Calculations on wurtzite-structure AlN with 16.7% of its cation sites occupied by Dy (relaxed lattice parameters and positions (zero stress), one Al$_{40}$Dy$_{8}$N$_{48}$ SQS, no configurational averaging) with r²SCAN+rVV10 yield a longitudinal sound speed along c at open circuit of 8.40 km/s.
With PBEsol + Boltzmann transport with a constant mean free path, we obtain for ZrCu$_{2}$P$_{2}$ (P$\bar{3}$m1) (r2SCAN-relaxed structure) (remark: not checked against measurements) a transverse orbital magnetoresistance Δρ/ρ (averaged over three axes, with field times mean free path at 100 T nm) of 2.5 %, a transverse orbital magnetoresistance Δρ/ρ (averaged over three axes, with field times mean free path at 1000 T nm) of 78 %, a longitudinal orbital magnetoresistance Δρ/ρ (averaged over three axes, with field times mean free path at 100 T nm) of 1.2 % and a longitudinal orbital magnetoresistance Δρ/ρ (averaged over three axes, with field times mean free path at 1000 T nm) of 33 %.
With r²SCAN, we obtain for interstitial H (charge 0; as H on metal; nearest metals Zn at 1.8 Å, Zn at 2.4 Å, Ga at 2.7 Å, Ga at 2.8 Å and In at 3.3 Å) in amorphous In-Ga-Zn oxide (In:Ga:Zn = 1:3:6) (remark: not checked against measurements; a learned potential made the glass; the structure isn't a minimum in HSE06; this form is never the stable one in HSE06) a standard deviation of the whole ESR pattern from In, Ga and H hyperfine splittings of 18.6 mT, a standard deviation of the whole ESR pattern from In, Ga and H hyperfine splittings (without the nucleus that adds most) of 1.5 mT and a participation ratio of the spin (as a share of a cell of about 150 atoms) of 0.030.
Calculations on a rearranged form of amorphous Al2O3 with OH, after adsorbing 1.8 HF per nm² (1.11 nm² cell) with r²SCAN+rVV10 (remark: a rebuilt layer, which a real surface needn't reach; one patch of a glass that a learned potential made) yield a mean Bader charge before the modification (surface O bonded to 1 H of the added atoms) of -1.56 e, a mean Bader charge after the modification (surface O bonded to 1 H of the added atoms) of -1.37 e, a mean length of the intact back bonds to Al before the modification (surface O bonded to 1 H of the added atoms) of 1.959 Å and a mean length of the intact back bonds to Al after the modification (surface O bonded to 1 H of the added atoms) of 1.864 Å.
With GGA-PBEsol, we obtain for polar orthorhombic ZrO$_{2}$ (space group Pca2_1) with 6.25% of the cations replaced by La and 6.25% by Ta (relaxed lattice parameters and positions (zero stress), one Zr$_{28}$La$_{2}$Ta$_{2}$O$_{64}$ SQS, no configurational averaging) (remark: not checked against measurements) a Hill bulk modulus of 198 GPa and a Hill shear modulus of 96 GPa.
Calculations on ion-pair production in the gas phase (e + C$_{2}$F$_{5}$Br → C$_{2}$F$_{5}$⁺ + Br⁻ + e) (parent molecule: bromopentafluoroethane) with ωB97M-V//ωB97X-D3(BJ) (remark: not checked against measurements) yield a thermochemical threshold energy at 0 K of 8.80 eV.
Calculations on a Cl atom (bonded to 3 Mo of the surface; one of 2 alike) of reacted TiCl4 (split into Cl2Ti (on Mo) and 2 × Cl (on Mo)) on adsorbate-free Mo (110) facet (surface coverage 0.89 nm⁻²) with r²SCAN ΔSCF on r²SCAN+rVV10 geometries (remark: not checked against measurements; other products may be lower) yield a core-level Cl 2p3/2 binding-energy shift (relative to Cl bonded to Ti in gaseous TiCl4, after adding the adsorbate-free surface's work function) of -1.91 eV, an initial-state part of the Cl 2p3/2 shift (relative to Cl bonded to Ti in gaseous TiCl4, after adding the adsorbate-free surface's work function) of 0.82 eV and a final-state (screening) part of the Cl 2p3/2 shift (relative to Cl bonded to Ti in gaseous TiCl4, after adding the adsorbate-free surface's work function) of -2.73 eV.
Calculations on the band of the umbrella of GeH3 bonded to Ge (2 modes per cell) at the reacting site after the step Ge2H6(g) → GeH3* + GeH3* (at the two atoms of one dimer (bare Ge and bare Ge)) on otherwise H-covered Si(001)-2×1 (2.4 nm² cell) with rev-vdW-DF2 (remark: not checked against measurements; the product may have lower forms) yield an infrared intensity (per cell, field normal to the surface) of 170 km/mol.
With DD-RSH-CAM, we obtain for Ru on Y's site in YAG (Y3Al5O12) (Ia-3d) (remark: less sure for a partly filled d or f shell; the host's gap may be too wide) a transition level above valence band (+2/+1) of 1.62 eV, a transition level below conduction band (+2/+1) of 6.47 eV, a transition level above valence band (+1/0) of 3.14 eV, a transition level below conduction band (+1/0) of 4.95 eV, a transition level above valence band (0/-1) of 4.22 eV and a transition level below conduction band (0/-1) of 3.87 eV.
Calculations on a free pair of neutral copper and silver atoms (lowest-energy state found, zero impact parameter, as a function of c.m. collision energy) with scalar-relativistic ωB97M-V (remark: not checked against measurements) yield a distance of closest approach (at 1000 eV) of 0.614 Å and a distance of closest approach (at 3000 eV) of 0.4436 Å.
Calculations on tetragonal ZrO$_{2}$ (P42/nmc) (in-plane lattice fixed to the polar phase's (101) plane at -3% biaxial strain, most stable orientation of this phase) with DFT-LDA (remark: not checked against measurements) yield a shortest edge of the pseudocubic cell of 4.866 Å, a middle edge of the pseudocubic cell of 5.060 Å and a longest edge of the pseudocubic cell of 5.127 Å.
Calculations on a zinc-on-titanium substitution (Zn$_{Ti}$) in rock-salt TiN (Fm$\bar{3}$m) with RPBE (remark: not checked against measurements) yield an isotropic principal value of the elastic dipole (positive if it expands the crystal) of 2.1 eV.
With DFT-LDA, we obtain for layered hexagonal (held flat) Al0.75Sc0.25N with La on 16.7% of the cation sites (stress-free, one quasi-random Al28Sc12La8N48 cell) (remark: not checked against measurements) a lattice constant a of 3.541 Å and a lattice constant c of 4.440 Å.
Calculations on the decomposition of surface-bound CF$_{3}$C(O)CC(O)O to surface-bound CF$_{2}$C(O)CC(O)O and fluorine adatom on Cu(111) with RPBE//rev-vdW-DF2 (remark: not checked against measurements) yield a reaction energy (each species adsorbed separately) of 0.80 eV.
With ωB97M-V/SMD//B3LYP-D4 with 12 explicit outer waters plus a DLPNO-CCSD(T) correction found without them, we obtain for the aqueous half-reaction [Sn(OH)2(H2O)4]²⁺ + 2 e⁻ ⇌ [Sn(OH)2(H2O)] + 3 H2O (remark: the method's mean absolute error on like measurements is 0.09 V) a standard reduction potential vs SHE of -0.08 V.
With r²SCAN, we obtain for 2D NbOI$_{2}$ (monolayer, NbOI$_{2}$ prototype) (at +2% biaxial strain, in a form with the cell's two metals shifted opposite ways, on the polar form's lattice) (remark: not checked against measurements) an energy relative to the polar form of 11.93 meV per 8-atom cell.
With r²SCAN+rVV10, we obtain for BF3 adsorbed on bare Rh(111) (coverage 1.01 per nm², intact) a net Bader charge on the adsorbate of -0.08 e and a work function change on adsorption of -0.11 eV.
Calculations on a tin-on-zinc substitution (Sn$_{Zn}$) in wurtzite ZnO (charge +2, atom: Zn with 4 O at 1.93 to 2.09 Å, 3.3 Å from the defect) with PBEsol ΔSCF on r²SCAN geometries (remark: such values missed their lab check, which had only other elements) yield a core-level Zn 2p binding-energy shift (relative to the perfect crystal) of 0.95 eV.
With optB88-vdW//rev-vdW-DF2, we obtain for Ti(C$_{2}$H$_{4}$)F$_{3}$ on Al-terminated γ-TiAl(110) (remark: the same calculation in rev-vdW-DF2 missed its lab check) a formation energy (against Ti(s), CH4(g), HF(g) and H2(g)) of -4.91 eV.
Calculations on an oxygen-site vacancy (V$_{O}$) in rutile TiO$_{2}$ (P4$_{2}$/mnm) (charge 0, spin 1, about C1 symmetry, nucleus: O with 3 Ti at 1.87 to 2.03 Å, 2.03 Å from the atom with the most spin, the higher in isotropic coupling's size of 2 such) with r²SCAN on HSE06 geometries (remark: in a test radical the isotropic part was over 25% off the all-electron value) yield an isotropic ¹⁷O hyperfine coupling a of 1.91 MHz and an axial ¹⁷O hyperfine coupling b (A∥ = a + 2b) of -0.92 MHz.
With HSE, we obtain for a vacancy of Ga next to a vacancy of P in zinc-blende GaP (F-43m) (charge -1, spin 1/2, about Cs symmetry, nucleus: P with 4 Ga at 2.33 to 2.38 Å, 2.33 Å from the atom with the most spin, mean of 2 alike) (remark: this charge is never the stable one; the isotropic part lacks core polarization) a principal ³¹P hyperfine value (smallest in size) of 15.5 MHz, a principal ³¹P hyperfine value (middle in size) of 17.7 MHz and a principal ³¹P hyperfine value (largest in size) of 44.4 MHz.
With ωB97M-V/C-PCM//B3LYP-D4, we obtain for hydrolytic cleavage of the silicon–carbon bond in Si(OH)$_{3}$-CH(SiH$_{3}$)$_{2}$ (a molecular model for SiC or SiCO) by liquid water (alternative direct route with no adduct rather than the lowest route found, in neat water with 3 additional explicit waters) (remark: this method missed its lab check) a Gibbs energy barrier at 25 °C (largest rise from the reactants or any minimum reached first) of 161.9 kJ/mol.
Calculations on the gas-phase dissociative electron attachment e⁻ + GaMe2(NC4H8) → GaMe2⁻ + NC4H8 (ligand: pyrrolidino) with B2GP-PLYP-D3(BJ)//ωB97X-D3(BJ) (remark: not checked against measurements) yield a thermochemical threshold energy at 0 K of 2.52 eV.
With PBE0-D3(BJ)//ωB97X-D3(BJ), we obtain for the gas-phase dissociative electron attachment e⁻ + Si(SiCl3) → Si⁻ + SiCl3 (remark: not checked against measurements) a thermochemical threshold energy at 0 K of 1.36 eV.
With r²SCAN with HSE06 band edges, we obtain for an indium-on-magnesium substitution (In$_{Mg}$) in MgAl$_{2}$O$_{4}$ spinel (Fd$\bar{3}$m) (remark: this method missed its lab check on levels) a zero phonon line (hole capture at charge 0) of 5.88 eV, a relaxation energy (hole capture at charge 0) of 1.08 eV, a mean phonon energy (hole capture at charge 0) of 90 meV, a lower bound on the Huang Rhys factor (hole capture at charge 0) of 12.0, a classical barrier to nonradiative capture (hole capture at charge 0) of 5.31 eV and an emission width at 300 K (hole capture at charge 0) of 0.76 eV.
Calculations on an N atom (bonded to 2 Si at 1.71 to 1.73 Å and 1 Al at 1.89 Å; 0.2 Å into the amorphous Al2O3 from the interface) in a stack of amorphous Al2O3 on amorphous Si3N4 with PBEsol ΔSCF on HSE06 geometries (remark: atoms' shifts narrowly missed their lab check; one small model of the interface; the band offset between the layers probably has the wrong sign) yield a core-level N 1s binding-energy shift (relative to the mean line inside the amorphous Si3N4) of -0.37 eV, an initial-state part of the N 1s shift (relative to the mean line inside the amorphous Si3N4) of -0.30 eV and a final-state (screening) part of the N 1s shift (relative to the mean line inside the amorphous Si3N4) of -0.07 eV.
With r²SCAN, we obtain for Cu on Ru's site at the top of the slip by [001] on (110) in RuAl (Pm-3m) (remark: not checked against measurements; the reference site may not be converged; this method probably overstates the magnetism; the straight path's top, though a path that relaxes sideways is lower) a segregation energy (on the site nearest the fault plane, negative if bound) of 0.299 eV and a segregation energy (on the lowest site near the fault, negative if bound) of -0.017 eV.
Calculations on an ordered alloy formed by replacing 1 out of every 6 Al atoms with B in AlN (P6$_{3}$mc) (B4 parent lattice, cell formula Al$_{5}$BN$_{6}$, cell symmetry P31m, total charge 0, shear plane (10$\bar{1}$0), shear direction [$\bar{1}$2$\bar{1}$0], all other stresses zero) with r²SCAN yield a distance between the B-N neighbours that the load stretches most (at 0% shear strain) of 1.646 Å, a distance between the B-N neighbours that the load stretches most (at 1.4% shear strain) of 1.656 Å, a distance between the B-N neighbours that the load stretches most (at 3.5% shear strain) of 1.670 Å, a distance between the B-N neighbours that the load stretches most (at 7% shear strain) of 1.695 Å, a distance between the B-N neighbours that the load stretches most (at 10.5% shear strain) of 1.722 Å and a distance between the B-N neighbours that the load stretches most (at 14% shear strain) of 1.753 Å.
Calculations on the gas-phase reaction Si(NMe2)3(NC4H8) → Si(NMe2)3 + NC4H8 (NC4H8: pyrrolidino) with PBE0-D3(BJ) (remark: not checked against measurements) yield a bond dissociation enthalpy at 298 K of 384.8 kJ/mol and a reaction entropy at 298 K and 1 bar of 212 J/(mol K).
Calculations on B randomly substituted for N in Ta$_{2}$N (P$\bar{3}$m1) (defect-to-lattice-site ratio 12.1:100, corresponding to 36% of the nitrogen positions) with LDA on PBEsol geometries yield a density of states at the Fermi level of 0.34 states/(eV atom).
With LAK on r²SCAN geometries, we obtain for an In atom (neighbours O at 2.12, 2.12 and 2.16 Å; H at 2.25 Å; nearest metal In at 3.11 Å; 1.95 Å from the defect) with the most spin in its sphere at an O vacancy holding one H (charge 0; as H on metal; the missing O was bonded to 3 In; nearest metals In at 2.0 Å, In at 2.2 Å, In at 2.4 Å, Zn at 3.4 Å and Zn at 3.5 Å) in a-In–Ga–Zn–O with cation ratio In:Ga:Zn = 3:1:2 (remark: a learned potential made the glass; it may ionize in a larger cell; this form is never the stable one in HSE06) a net s spin on the atom (in its PAW sphere) of 0.226 electrons, a net p spin on the atom (in its PAW sphere) of 0.079 electrons and a net d spin on the atom (in its PAW sphere) of -0.010 electrons.
Calculations on a Hf atom (bonded to O and 11 C, and to O of the surface) of intact adsorbed Hf(MeCp)2Me(OMe) on dried amorphous SiO2, with strained, exposed Si and 1.4 free OH per nm² (coverage 0.69 per nm²) with r²SCAN+rVV10 (remark: one small patch, and a learned potential made the glass; the surface is metastable, as it has a lower form) yield a bond length Hf-O of 2.27 Å, a shortest bond length Hf-C of 2.30 Å, a longest bond length Hf-C of 2.58 Å, a bond length Hf-O (to the surface) of 2.38 Å and a height above the adsorbate-free surface's top heavy atom of 0.9 Å.